Calculated properties

At the PBE+D3(BJ) level, BiSb$_{3}$Se$_{4}$Te$_{2}$ (Pm, #6) (+2.4% biaxial strain parallel to (001)) shows a V/N of 29.0 Å³ per atom.